[r²SCAN+rVV10] C5H5NCl2 (space group P21/m): gap slope with pressure = 42.5 meV/GPa, calculated gap slope with log volume = -0.58 eV, calculated least direct gap slope with log volume = -0.65 eV, hydrostatic bulk modulus = 13.6 GPa